Within PBE, stishovite (silica) is found to have a total-energy difference E − E_P1 of 160.5 meV atom⁻¹.